Simulation summary

DFT (r2SCAN) gives AgBa2CaHf3O12Ta (space group P1) a cell volume per atom of 13.6 Å³ per atom. r²SCAN+rVV10 gives Nb7O21Sr6 (space group R-3) a cell volume per atom of 13.2 Å³ per atom. DFT (r2SCAN) predicts that Pd3Au2Cd (space group P4/nmm) has a cell volume per atom of 16.4 Å³ per atom. DFT (r2SCAN) gives beta-distrontium silicate a cell volume per atom of 14.0 Å³ per atom.